Calculated properties

| Formula | Space group | System | Theory | Remark | Isotropic ⁹³Nb hyperfine coupling a [MHz] | Axial ⁹³Nb hyperfine coupling b (A∥ = a + 2b) [MHz] |
|---|---|---|---|---|---|---|
| m-ZrO2 | - | complex of an O self-interstitial and Nb on the Zr site, charge 0, spin 1/2, about C1 symmetry, nucleus: Nb with 7 O at 1.92 to 2.39 Å, part of the defect, 3.72 Å from the atom with the most spin | r2SCAN on HSE06 geometries | transition-metal guests' couplings missed their lab check; this charge is never the stable one; in a test radical the isotropic part was over 25% off the all-electron value | 0.09 | 0.35 |
| monoclinic HfO2 | P21/c | Ba on Hf's site next to Nb on Hf's site, charge 0, spin 1/2, about C1 symmetry, nucleus: Nb with 7 O at 1.82 to 2.28 Å, part of the defect, 4.68 Å from the atom with the most spin | DD-PBE0 on HSE06 geometries | transition-metal guests' couplings missed their lab check; this charge is never the stable one | -0.49 | 0.20 |